Crystal, Symmetry, Case, Theory, Remark, Result
reaction Al(N(CH3)2)* + H* → Al* + HN(CH3)2* on Al-terminated RuAl(100), -, -, rev-vdW-DF2, -, stretched Al-N bond length in the TS geometry (bond breaking) 3.14 Å; transition-state N–H distance for the bond being formed 1.45 Å; magnitude of the imaginary frequency at the transition state in the rigid-slab approximation 1305 cm-1; q_Bader(ads) at the TS -0.73 e; ΔZPE‡ (forward) -0.08 eV
N-vacancy defect near the interface between SiO2 and GaN(1-100), -, "6.2 Å from the interface 2 plane, in GaN, coordinated to 4 Ga", HSE06, one site in one model; this method missed its lab check, "trap energy E_T − E_v in GaN band-edge reference, vertical transition +1 → 0 3.71 eV; relaxation energy after the vertical transition from charge +1 to 0 0.69 eV; trap energy E_T − E_v in GaN band-edge reference, vertical transition 0 → +1 2.21 eV; relaxation energy after the vertical transition from charge 0 to +1 0.81 eV; configuration-coordinate difference ΔQ between the +1 and 0 charge states 3.5 amu^½ Å"
amorphous phase of Zr2Si, -, "melt-and-quench structure, atoms held fixed", LDA + Kubo-Greenwood on PBEsol geometries, the same calculation in r2SCAN missed its lab check on glasses; a learned potential made the glass, residual electrical resistivity ρ_res 175 micro-ohm cm
gas-phase electron-impact dissociative ionization Ru(CO)5 + e⁻ → CO⁺ + Ru(CO)4 + 2e⁻, -, -, r2SCAN-D4//ωB97X-D3(BJ), not checked against measurements, thermodynamic threshold energy at 0 K 15.33 eV
"hydroxylated monoclinic ZrO2(-111), with 4.5 bridging OH per nm², carrying the product of Mo(CO)6 → Mo(CO)5* + CO", -, "reaction Mo(CO)5* + H2 → Mo(CO)4(H2)* + CO, 1.33 nm² cell", r2SCAN+rVV10, not checked against measurements; the ligand could probably leave far faster unaided, E_a from the adsorbed state 1.18 eV; E_TS − E(separated reactants) 0.97 eV
InP (indium monophosphide), #216, "stretched along [211], otherwise unconstrained", r2SCAN, -, minimum eigenvalue of the acoustic tensor at 17.5% tensile strain 7.3 GPa
first transition state in the aqueous oxidation of the Si-Si bond of SiH2(OH)-SiH(SiH3)2 (a cluster model of silicon) by peracetic acid, -, "3 further explicit waters, etchant at 1 mol/L, multistep oxidation; at this point: Si-O forms and H transfer", ωB97M-V/SMD//B3LYP-D4, -, Wiberg bond index of the Si–Si bond to the leaving group 0.93; q_IAO(central Si) 0.90 e; partial charge on the leaving silicon from intrinsic atomic orbital analysis -0.04 e; Si-O Wiberg bond order (forming bond) 0.21
sinoite (disilicon dinitride oxide), -, In at the Si position (InSi), HSE06, a lower state may be missing; the host's gap may be too narrow; not checked against measurements, (+1/0) defect level above the top of the valence band 0.18 eV; (+1/0) defect level below the bottom of the conduction band 6.41 eV; (0/-1) defect level above the top of the valence band 0.82 eV; (0/-1) defect level below the bottom of the conduction band 5.78 eV; (-1/-3) defect level above the top of the valence band 5.74 eV; (-1/-3) defect level below the bottom of the conduction band 0.86 eV
"N-doped amorphous In-Zn-O (one N_O, In:Zn = 2:1)", -, "in place of an O atom that was bonded to Zn at 1.94 and 2.03 Å and In at 2.19 and 2.20 Å, Fermi level at the bottom of the conduction band, with 1/2 N2 and 1/2 O2 as references", r2SCAN, "a learned potential made the glass; not checked against measurements, and a related check on crystals missed; one site in one model; in a larger cell the conduction band may take its electrons", "E_form, charge state -1 4.44 eV"
amorphous indium gallium zinc oxide with an atomic ratio of In:Ga:Zn = 5:1:3, -, "Zn atom (bonded to 5 O; 2.90 Å from the defect) at an O vacancy holding one H (charge +1; as H on metal; the missing O was bonded to 3 In and 1 Zn; nearest metals In at 2.0 Å, In at 2.4 Å, In at 2.5 Å, Zn at 2.9 Å and In at 3.4 Å)", HSE06 on r2SCAN geometries, "such values missed their lab check; a learned potential made the glass; the structure isn't a minimum in HSE06; the sign means little, as η is near 1", zinc-67 quadrupolar coupling C_Q -30.1 MHz
amorphous SiO2 surface bearing 4.1 OH groups per nm², -, "reaction O-H* + MoCl5 → O-MoCl4* + HCl at a full inhibitor layer of (dimethylamino)trimethylsilane (bound by SiMe3(NMe2) + H* → SiC3H9* + C2H7N; 2.8 per nm²), A = 1.45 nm² per cell", optB88-vdW//r2SCAN+rVV10, not checked against measurements; one patch of a glass that a learned potential made; the separated products may be too high; the slab has a lower form, reaction energy between isolated reactants and isolated products 0.49 eV
intermediate in the aqueous cleavage of the Si-O bond of Si(CH3)3-OSiH3 (a cluster model of a low-k organosilicate) by water (helped by H2SO4), -, "3 further explicit waters, etchant at 1 mol/L, its parts already together, associative path; at this point: adduct", B3LYP-D4/C-PCM, -, Si–O(leaving group) distance 2.081 Å
vapor-phase conversion of HfF4 and SiH2Cl2 into HfHF3 and SiHCl2F by exchange of ligands, -, -, ωB97M-V//ωB97X-D3(BJ), not checked against measurements, relative enthalpy ΔH of the singlet TS in step 2 of 2 at 298 K (separated reactants as zero) 55.9 kJ/mol
ligand exchange [Ca(H2O)9]²⁺ + C6H4O2²⁻ ⇄ [Ca(C6H4O2)(H2O)6]⁰ + 3 H2O in aqueous medium, -, "ligand, in any protonation state: catecholate", r2SCAN-D4/SMD//B3LYP-D4 with no outer waters, the same calculation in ωB97M-V/SMD missed its lab check; the method's mean absolute error on like measurements is 8.8 log units, common logarithm of the equilibrium binding constant at 25 °C 17.5
gas-phase reaction InH2Ph → InH2 + Ph, -, -, r2SCAN-D4//PBE0-D3(BJ), not checked against measurements, bond dissociation energy at 298 K (as an enthalpy) 283.0 kJ/mol
Se diffusion along the Σ5 (310)[001] symmetric tilt grain boundary in fcc Ag, -, -, RPBE, the same calculation in r2SCAN missed its lab check; may depend on the cell's width, "Se interstitial/interstitialcy migration energy, [001] direction 0.28 eV"
dissociation of adsorbed MoO2I into adsorbed MoO2 and I on Mo(110), -, -, r2SCAN+rVV10//rev-vdW-DF2, the same calculation in rev-vdW-DF2 missed its lab check; a bond is so stretched that an adsorbate may be little more than its pieces, reaction barrier measured from the adsorbed reactant 0.12 eV
2H-WSe2, P63/mmc, Cd on W's site, r2SCAN+rVV10, -, "nearest-neighbour distance d_NN of Cd (neighbour: Se), charge +1 2.67 Å; off-centre displacement of the Cd atom at charge +1 0.17 Å; nearest-neighbour distance d_NN of Cd (neighbour: Se), charge 0 2.68 Å; off-centre displacement of the Cd atom at charge 0 0.18 Å"
two-atom system of uncharged Ca and Ge in free space, -, "collision: head-on, energy: CM frame, electronic state: lowest found", scalar-relativistic ωB97M-V, not checked against measurements, internuclear separation at closest approach for E = 1 eV 2.139 Å; internuclear separation at closest approach for E = 3 eV 1.925 Å; internuclear separation at closest approach for E = 10 eV 1.590 Å; internuclear separation at closest approach for E = 30 eV 1.307 Å; internuclear separation at closest approach for E = 100 eV 1.016 Å; internuclear separation at closest approach for E = 300 eV 0.752 Å
CH3N(CH3)CH2CH2NCH3 on the Ni/Si-terminated (111) surface of NiSi, -, -, rev-vdW-DF2, this method missed its lab check, "energy of formation from CH4(g), NH3(g) and H2(g) 3.06 eV"
InGaZnO4, P2/m, "interstitial O, Ga and Zn ordered in rows, charge -1, spin 1/2, about Cs symmetry, nucleus: Ga with 5 O at 1.82 to 2.09 Å, 3.35 Å from the atom with the most spin", DD-PBE0 on HSE06 geometries, this charge is never the stable one; the state is in doubt, nuclear quadrupole coupling constant (NQCC) of gallium-69 16.6 MHz; Voronoi spin population of the atom -0.003 electrons
monoclinic HfO2, P21/c, "C on O's site next to interstitial F, charge 0, spin 1/2, on the O site with 3 Hf at a mean 2.08 Å, about C1 symmetry, nucleus: C with 1 O at 1.44 Å and 3 Hf at 2.21 to 2.53 Å, part of the defect and with the most spin", PBEsol on HSE06 geometries, "a lower, rearranged state exists", ¹³C Fermi contact term a 51.3 MHz; ¹³C anisotropic hyperfine parameter b (A∥ = a + 2b) 57.1 MHz; Voronoi spin population of the atom 0.621 electrons
diamond cubic elemental silicon, #227, "Se–O complex (Se_Si–O_i), net spin moment: 1 μB for charge +1, 0 μB for charge 0", HSE06, "from an extrapolated curve; such barriers missed their lab check, and real ones can be far lower", "E_b,n (classical, CC diagram, q = +1 before capture) 0.47 eV"
amorphous Al2O3 surface bearing 7.2 OH groups per nm², -, "reaction [C5H5N]* + MoO2Cl2 → [C5H5N]·MoO2Cl2 at a full inhibitor layer of pyridine (bound by pyridine → pyridine*; 0.9 per nm²), at a gas pressure of 10 Pa, in a 1.11 nm² simulation cell", transition-state theory on ωB97M-V//r2SCAN+rVV10, not checked against measurements; one patch of a glass that a learned potential made; the slab has a lower form; with estimated vibrations, "log10 of the surface reaction rate constant relative to the adsorbed state, k in s⁻¹, T = 400 °C -0.4"
GaAs (gallium monoarsenide), #216, "substitutional O on the As site at the Ga-core 90° Shockley partial, Burgers vector 1/6⟨112⟩, line along ⟨110⟩, glide plane (111), core structure: glide set, with the double-period reconstruction, one defect per 16.0 Å of line", dielectric-dependent r2SCAN hybrid on r2SCAN geometries, "the same calculation in r2SCAN missed its lab check in Si; includes the potential of a charged line, which depends on the cell", "defect–dislocation interaction energy at defect charge q = +1, with attraction counted as positive 1.24 eV"
"substrate-free Hf0.5Zr0.5O2 film 12 cation layers thick, cut parallel to the (110) plane of the tetragonal P42/nmc crystal", -, "indices in the a, b, c = 3.6, 3.6, 5.2 Å setting, Hf/Zr alternating plane by plane, adsorbate-free", r2SCAN+rVV10, not checked against measurements; it may have no barrier to the lower form; only metastable, average bond length d_avg in cation layer 1 counted from the side where the vacuum level is higher 2.046 Å; average bond length d_avg in cation layer 2 counted from the side where the vacuum level is higher 2.118 Å; average bond length d_avg in cation layer 3 counted from the side where the vacuum level is higher 2.162 Å; average bond length d_avg in cation layer 4 counted from the side where the vacuum level is higher 2.160 Å; average bond length d_avg in cation layer 5 counted from the side where the vacuum level is higher 2.160 Å; average bond length d_avg in cation layer 6 counted from the side where the vacuum level is higher 2.148 Å
In2O3 in the amorphous phase, -, "In atom (bonded to 6 O; 2.53 Å from the defect) at an O vacancy holding two H (charge +2; as one H on metal and a hydroxyl; the missing O was bonded to 4 In; nearest metals In at 2.0 Å, In at 2.1 Å, In at 2.7 Å, In at 2.8 Å and In at 3.8 Å)", r2SCAN, "such values missed their lab check, which had only other elements; a learned potential made the glass", nuclear quadrupole interaction constant C_Q(¹¹⁵In) 210 MHz; electric-field-gradient (EFG) asymmetry η 0.78
gaseous GeH(vinyl)⁺, -, "doublet, rearranged, cation of: hydrido(vinyl)germanium", ωB97X-D3(BJ), -, zero-point energy 1.428 eV; lowest normal-mode frequency (harmonic) 282 cm-1; maximum harmonic wavenumber ν̃_max 3241 cm-1
TaC (tantalum(IV) carbide), #225, "Al diffusion by exchange with a vacancy, occupying the C lattice site, associated with a missing C atom", RPBE on r2SCAN geometries, not checked against measurements; activation energies built on it missed their lab check, "3D migration barrier 2.10 eV; E_saddle,max (solute hops) − E_min (solute–vacancy pair) 2.09 eV"
dissociative electron attachment to gas-phase AsOF yielding O⁻ and AsF, -, -, PBE0-D3(BJ)//ωB97X-D3(BJ), not checked against measurements, thermodynamic threshold energy at 0 K 3.94 eV
amorphous indium gallium zinc oxide with an atomic ratio of In:Ga:Zn = 1:1:2, -, "O atom (bonded to 4 Zn; 2.43 Å from the defect) at an O vacancy (charge +2; the missing O was bonded to 1 In, 1 Ga and 2 Zn; nearest metals Zn at 1.8 Å, In at 2.3 Å, Zn at 2.5 Å, Zn at 3.0 Å and Ga at 3.1 Å)", HSE06 on r2SCAN geometries, such values missed their lab check; a learned potential made the glass; includes a lasting rearrangement of the glass, nuclear quadrupole coupling constant C_Q of ¹⁷O 2.86 MHz
gaseous HOF, -, name: hypofluorous acid, binary-encounter-Bethe (BEB) theory on Hartree-Fock orbitals with an ωB97M-V threshold, not checked against measurements, total ionization cross section at an incident electron energy of 15 eV 0.0850 Å²; total ionization cross section at an incident electron energy of 20 eV 0.382 Å²; total ionization cross section at an incident electron energy of 30 eV 1.28 Å²; total ionization cross section at an incident electron energy of 50 eV 2.30 Å²; total ionization cross section at an incident electron energy of 70 eV 2.76 Å²; total ionization cross section at an incident electron energy of 100 eV 2.98 Å²